Computed values

rhombohedral Ni₃Au₂Ga₂ (R3̄m, No. 166) was studied in GGA-PBEsol, where its calculated bandgap energy equals 0.00 eV.
B11 TiAu (biaxially strained by -1.5% in the (110) plane) was studied in r2SCAN+rVV10, where its calculated bandgap energy equals 0.00 eV.
monoclinic Nb₃W₂ (C2/m, No. 12) (lattice fixed to that of V₃W₂) was studied in BEEF-vdW, where its calculated bandgap energy equals 0.00 eV.
vacancy-ordered double perovskite Rb₂PdBr₆ was studied in HSE06+D3(BJ), where its calculated bandgap energy equals 1.34 eV.
Within vdW-DF-cx, monoclinic Ni₃Pd₂CuSn₂ (Pm, No. 6) is found to have a calculated bandgap energy of 0.00 eV.
monoclinic C₄H₈N₂S₂ (C2/c, No. 15) (at a pressure of 2 GPa) was studied in HISS, where its calculated bandgap energy equals 5.43 eV.
Within SG4, BaAuSn (Pnma) is found to have a calculated bandgap energy of 0.00 eV.
Within HSE, cubic RhNi₇ (Fm3̄m, No. 225) (biaxially strained by -2.4% in the (001) plane) is found to have a calculated bandgap energy of 0.00 eV.
Within GGA-PBEsol, orthorhombic Ti₁₂CO₃N₂ (Cmm2, No. 35) is found to have a calculated bandgap energy of 0.00 eV.
Within r²SCAN, BaZn2Si2O7 (Cmcm) (+3% shear strain between [100] and [001]) is found to have a calculated bandgap energy of 4.00 eV.
cubic La₃Ag₃Bi₄ (I4̄3d, No. 220) was studied in PBEsol0, where its calculated bandgap energy equals 1.37 eV.
monoclinic TaAsP (P2/c, No. 13) (+1.6% strain applied along the [010] axis) was studied in HSE, where its calculated bandgap energy equals 0.00 eV.
Within OFR2, β-ZrSi (-2% strain applied along the [001] axis) is found to have a calculated bandgap energy of 0.00 eV. Experiment gives unstrained ZrSi (B27, Pnma) a band gap of 0 eV (metallic, no gap).
Within r²SCAN, Mo2Se (P-3m1) is found to have a calculated bandgap energy of 0.00 eV.
MgCd3O4 (Pmmm) (-1.5% biaxial strain in the (001) plane) was studied in HSE, where its calculated bandgap energy equals 1.21 eV.
Within HSE06+D3, rhombohedral P (R3̄m, No. 166) (ε = +2.4% along [0001], all other strain components zero) is found to have a calculated bandgap energy of 3.80 eV. In the lab, unstrained P (black phosphorus, Cmce) shows a band gap of 0.31 eV (300 K).
cubic CoIr₃ (Pm3̄m, No. 221) was studied in SCAN+rVV10, where its calculated bandgap energy equals 0.00 eV.
Within r²SCAN, rock-salt LaN is found to have a calculated bandgap energy of 0.21 eV.
Within HSE03, monoclinic InBNP (C2/m, No. 12) is found to have a calculated bandgap energy of 1.62 eV.
Within HSE, orthorhombic TiMo₂TaSi₄ (Pmm2, No. 25) (biaxially strained by +2.4% in the (100) plane) is found to have a calculated bandgap energy of 0.00 eV.
B2 NbRu (Pm-3m) was studied in r2SCAN+SOC, where its calculated bandgap energy equals 0.00 eV.
tetragonal ordered CsSrAs₀.₅Sb₀.₅ (P4mm, No. 99) was studied in M06-2X, where its calculated bandgap energy equals 3.47 eV.
Within r²SCAN, trigonal TiW₃S₄Se₄ (P3m1, No. 156) is found to have a calculated bandgap energy of 0.00 eV.
rhombohedral ordered PbS₀.₅Se₀.₂₅Te₀.₂₅ (R3̄m, No. 166) (ordered R3̄m structure with 20% unlike-atom pairs) was studied in GGA-PBEsol, where its calculated bandgap energy equals 0.29 eV.